Ia-3d Y3Al5O12(110) on Fm-3m PbS(110) by r²SCAN+rVV10 -> potential step due to the interface dipole -0.23 eV
orthorhombic calcium cobalt germanide (CaCo5Ge3) [Cmcm] by r²SCAN + spin-orbit coupling -> m_orb(Ca) for M ∥ a -0.002 Bohr magnetons, μ_orb of Ca (spins ∥ b) -0.002 Bohr magnetons
Ta2MoPt [P4/mmm] by r²SCAN -> principal EFG component V_zz at the Ta site -4.99 ×10²¹ V/m², EFG asymmetry parameter η at the Ta site 0.34, magnitude of e²qQ/h at the Ta site 383 MHz, highest-frequency Ta NQR line 81.0 MHz
Ba2IrO4 [I41/acd] by r²SCAN -> magnitude of e²qQ/h at the Ir site 244 MHz, highest-frequency Ir NQR line 122 MHz